[r²SCAN] coherent interface of W(001) with TiN(001), commensurate 1:1 interface supercell, rotated 0°, TiN strained 5.9%/5.9% (remark: this method missed its lab check; an idealized interface; the partner is strained, as a thick film wouldn't be; a lower structure may exist): work of adhesion = 5.52 J/m²